Simulation summary

At the DFT-r2SCAN level, Co5FeS8 [F-43m] shows an exchange stiffness of 1.9 pJ/m.